the gas-phase reaction of (1,3-butadiene)(cyclopentadienyl)rhodium with HCl to form Rh(CH2CHCHCH2)Cl and cyclopentadiene was studied in ωB97X-D3(BJ), where its Rh-Cl distance (new bond, first product) equals 2.24 Å, its Mayer bond order of the new Rh-Cl bond in the first product equals 0.85, its q_Rh (Hirshfeld, product 1) equals 0.33 e, its H–C internuclear separation for the new bond in the second-listed product equals 1.11 Å and its MBO(H–C) for the new bond in the second product equals 0.92.